Computed values

DFT-LDA run on RbNa2Bi (space group Fm-3m) finished: E_f = -0.4 eV per atom
PET-OMat-S (machine-learned potential) run on CsMgAgSe2 (space group Cmme) finished: E_f = -1.0 eV per atom
r2SCAN meta-GGA run on Zn5S3TeSe (space group P1) finished: E_f = -0.9 eV per atom
HSE06 hybrid DFT run on LaY4Ag (space group P4/mmm) finished: E_f = -0.1 eV per atom
HSE06 hybrid DFT run on SnZnAu2S3Se (space group P1) finished: E_f = -0.3 eV per atom
r2SCAN meta-GGA run on Zr2HfC3 (space group Immm) finished: E_f = -1.1 eV per atom
r2SCAN meta-GGA run on BaSbO2Cl (space group Cmcm) finished: E_f = -2.3 eV per atom
DFT (PBEsol) run on CuW (space group P4/mmm) finished: E_f = 0.4 eV per atom